First-principles data

## gallium mononitride (GaN), pair made of gallium-site scandium and gallium-site zinc, charge 0, spin 1/2, about Cs symmetry, nucleus: Sc with 4 N at 2.06 Å, part of the defect, 5.05 Å from the atom with the most spin
DD-PBE0 on HSE06 geometries results
remark: not checked against measurements
quadrupole coupling eQVzz/h of ⁴⁵Sc: -5.08 MHz